Calculated properties

When a substitutional Ti impurity (Ti_Si) in diamond cubic silicon in Fd3̄m, no. 227 (charge -1, spin 1/2, about D2d symmetry, nucleus: Si with 4 Si at 2.35 to 2.36 Å, 7.71 Å from the atom with the most spin, mean of 4 alike) is calculated with hybrid DFT (HSE06) (remark: sensitive to the k-mesh; the isotropic part lacks core polarization), the eigenvalue of A(²⁹Si) closest to zero is 0.85 MHz, the ²⁹Si principal hyperfine coupling constant (intermediate in magnitude) is 0.85 MHz and the ²⁹Si principal hyperfine coupling constant of largest magnitude is 1.19 MHz.

When an O interstitial complexed with B on the C site (Oᵢ–B_C) in 4H-silicon carbide (4H polytype, charge 0, spin 1/2, on the hexagonal site of C, about Cs symmetry, nucleus: Si with 3 C at 1.87 to 1.89 Å and 1 B at 1.89 Å, 1.89 Å from the atom with the most spin, mean of 2 alike) is calculated with hybrid DFT (HSE06) (remark: this charge is never the stable one; the isotropic part lacks core polarization), the eigenvalue of A(²⁹Si) closest to zero is 17.9 MHz, the ²⁹Si principal hyperfine coupling constant (intermediate in magnitude) is 19.4 MHz and the ²⁹Si principal hyperfine coupling constant of largest magnitude is 22.0 MHz.